LAK on r2SCAN geometries predicts that an O atom (bonded to 2 In and 2 Ga; 2.91 Å from the defect) at interstitial H (charge +1; as a hydroxyl; nearest metals Ga at 2.4 Å, Zn at 2.4 Å, Zn at 2.7 Å, In at 3.0 Å and In at 3.2 Å) in amorphous oxide with a metal composition of In:Ga:Zn = 3:1:1 (remark: such values missed their lab check; a learned potential made the glass) has a ¹⁷O quadrupole coupling constant (C_Q) of 2.52 MHz. HSE06 on r2SCAN geometries predicts that an O atom (bonded to 2 In and 2 Ga; 3.51 Å from the defect) at an O vacancy (charge +2; the missing O was bonded to 4 In; nearest metals In at 2.2 Å, In at 2.4 Å, In at 2.6 Å, In at 2.7 Å and In at 3.5 Å) in a-InGaO (In:Ga = 2:1) (remark: such values missed their lab check; a learned potential made the glass) has a ¹⁷O quadrupole coupling constant (C_Q) of 3.36 MHz. LAK on r2SCAN geometries gives an O atom (bonded to 1 In and 3 Zn; 2.68 Å from the defect) at an O vacancy holding one H (charge -1; as H on metal; the missing O was bonded to 1 In and 3 Zn; nearest metals Zn at 1.6 Å, Zn at 1.9 Å, In at 2.1 Å, Zn at 2.5 Å and Zn at 3.1 Å) in a-InZnO (In:Zn = 1:5) (remark: such values missed their lab check; a learned potential made the glass; it may ionize in a larger cell; metals trap two of the electrons, and in HSE06 such forms are almost never as stable as charge +1) a ¹⁷O quadrupole coupling constant (C_Q) of 1.90 MHz. HSE06 on r2SCAN geometries gives an O atom (neighbours Ga at 1.85 Å (which has 5 O), In at 2.19 Å (3 O), In at 2.27 Å (5 O), In at 2.33 Å (6 O); 2.75 Å from the defect) at an O vacancy holding one H (charge +1; as H on metal; the missing O was bonded to 3 In and 1 Ga; nearest metals In at 2.5 Å, In at 2.5 Å, In at 2.7 Å, Ga at 2.7 Å and In at 3.0 Å) in amorphous In-Ga oxide (In:Ga = 1:1) (remark: such values missed their lab check; a learned potential made the glass; includes a lasting rearrangement of the glass) a ¹⁷O quadrupole coupling constant (C_Q) of 2.51 MHz and an asymmetry parameter η of the electric field gradient tensor of 0.88. HSE06 on r2SCAN geometries gives an O atom (bonded to 1 In and 2 Ga; 3.76 Å from the defect) at interstitial H (charge +1; as a hydroxyl; nearest metals Ga at 2.4 Å, Ga at 2.5 Å, In at 2.5 Å, Ga at 2.7 Å and Ga at 3.3 Å) in a-InGaO (In:Ga = 1:5) (remark: such values missed their lab check; a learned potential made the glass) a ¹⁷O quadrupole coupling constant (C_Q) of 5.51 MHz. LAK on r2SCAN geometries predicts that an O atom (bonded to 1 In, 1 Ga and 1 Zn; 2.90 Å from the defect) at an O vacancy holding one H (charge -1; as H on metal; the missing O was bonded to 1 In and 2 Ga; nearest metals Ga at 1.9 Å, In at 2.0 Å, Ga at 2.5 Å, Zn at 2.7 Å and In at 3.1 Å) in amorphous oxide with a metal composition of In:Ga:Zn = 1:2:1 (remark: such values missed their lab check; a learned potential made the glass; metals trap two of the electrons, and in HSE06 such forms are almost never as stable as charge +1; includes a lasting rearrangement of the glass) has a ¹⁷O quadrupole coupling constant (C_Q) of 4.37 MHz. LAK on r2SCAN geometries predicts that an O atom (bonded to 1 In, 1 Ga and 1 Zn; 3.02 Å from the defect) at an O vacancy (charge 0; the missing O was bonded to 3 In and 1 Zn; nearest metals In at 1.9 Å, Zn at 1.9 Å, In at 2.1 Å, In at 3.2 Å and Zn at 3.5 Å) in amorphous In-Ga-Zn oxide (In:Ga:Zn = 3:2:1) (remark: such values missed their lab check; a learned potential made the glass; it may ionize in a larger cell) has a ¹⁷O quadrupole coupling constant (C_Q) of 3.70 MHz. DFT (r2SCAN) predicts that an O atom (bonded to 1 In, 1 Ga and 2 Zn at 1.90 to 2.33 Å) in amorphous oxide with a metal composition of In:Ga:Zn = 1:3:2 (defect-free, quenched sample 6) (remark: such values missed their lab check; a learned potential made the glass) has a ¹⁷O quadrupole coupling constant (C_Q) of 4.58 MHz and an asymmetry parameter η of the electric field gradient tensor of 0.51. HSE06 on r2SCAN geometries gives an O atom (bonded to 1 Ga and 2 Zn; to 1 Ga and 3 Zn without the defect; 2.62 Å from the defect) at an O vacancy (charge +2; the missing O was bonded to 4 Zn; nearest metals Zn at 2.3 Å, Zn at 2.5 Å, Zn at 2.7 Å, Zn at 2.7 Å and Ga at 3.3 Å) in a-GaZnO (Ga:Zn = 1:1) (remark: such values missed their lab check; a learned potential made the glass) a ¹⁷O quadrupole coupling constant (C_Q) of 4.34 MHz. HSE06 on r2SCAN geometries predicts that an O atom (bonded to 2 Ga and 1 Zn; 3.15 Å from the defect) at an O vacancy holding two H (charge 0; as two H on metals; the missing O was bonded to 2 In and 1 Ga; nearest metals Ga at 1.8 Å, In at 2.1 Å, In at 2.5 Å, Ga at 3.0 Å and Zn at 3.0 Å) in amorphous oxide with a metal composition of In:Ga:Zn = 2:3:1 (remark: such values missed their lab check; a learned potential made the glass) has a ¹⁷O quadrupole coupling constant (C_Q) of 6.09 MHz. HSE06 on r2SCAN geometries gives an O atom (bonded to 1 In and 2 Ga; 3.70 Å from the defect) at interstitial H (charge -1; as a hydroxyl; nearest metals Ga at 2.5 Å, Ga at 2.6 Å, In at 2.8 Å, Ga at 2.8 Å and Ga at 3.6 Å) in amorphous oxide with a metal composition of In:Ga:Zn = 1:4:1 (remark: such values missed their lab check; a learned potential made the glass; metals trap two of the electrons, and in HSE06 such forms are almost never as stable as charge +1) a ¹⁷O quadrupole coupling constant (C_Q) of 3.60 MHz. DFT (r2SCAN) predicts that an O atom (bonded to 4 In; 3.65 Å from the defect) at an O vacancy (charge 0; the missing O was bonded to 4 In; nearest metals In at 1.7 Å, In at 2.2 Å, In at 2.3 Å, In at 2.6 Å and In at 3.8 Å) in a-In2O3 (remark: such values missed their lab check; a learned potential made the glass; it may ionize in a larger cell; includes a lasting rearrangement of the glass) has a ¹⁷O quadrupole coupling constant (C_Q) of 2.86 MHz and an asymmetry parameter η of the electric field gradient tensor of 0.75. LAK on r2SCAN geometries predicts that an O atom (neighbours Zn at 1.88 Å (which has 4 O), In at 2.09 Å (5 O), In at 2.13 Å (6 O); 3.49 Å from the defect) at an O vacancy (charge +2; the missing O was bonded to 3 In; nearest metals In at 2.1 Å, In at 2.5 Å, In at 2.8 Å, Zn at 3.0 Å and Zn at 3.3 Å) in amorphous In-Zn oxide (In:Zn = 2:1) (remark: such values missed their lab check; a learned potential made the glass; includes a lasting rearrangement of the glass) has a ¹⁷O quadrupole coupling constant (C_Q) of 4.77 MHz and an asymmetry parameter η of the electric field gradient tensor of 0.36. DFT (r2SCAN) predicts that an O atom (bonded to 3 In at 2.05 to 2.18 Å) in a-InZnO (In:Zn = 5:1) (defect-free, quenched sample 6) (remark: such values missed their lab check; a learned potential made the glass) has a ¹⁷O quadrupole coupling constant (C_Q) of 1.89 MHz and an asymmetry parameter η of the electric field gradient tensor of 0.78. DFT (r2SCAN) gives an O atom (bonded to 1 Ga and 3 Zn at 1.85 to 2.13 Å) in a-GaZnO (Ga:Zn = 1:2) (defect-free, quenched sample 4) (remark: such values missed their lab check; a learned potential made the glass) a ¹⁷O quadrupole coupling constant (C_Q) of -2.27 MHz and an asymmetry parameter η of the electric field gradient tensor of 0.82. DFT (r2SCAN) predicts that an O atom (bonded to 2 Ga and 1 Zn; 3.00 Å from the defect) at an O vacancy (charge 0; the missing O was bonded to 2 Ga and 2 Zn; nearest metals Zn at 1.6 Å, Zn at 1.6 Å, Ga at 1.9 Å, Ga at 2.5 Å and Ga at 3.5 Å) in a-GaZnO (Ga:Zn = 2:1) (remark: such values missed their lab check; a learned potential made the glass) has a ¹⁷O quadrupole coupling constant (C_Q) of 5.05 MHz and an asymmetry parameter η of the electric field gradient tensor of 0.08.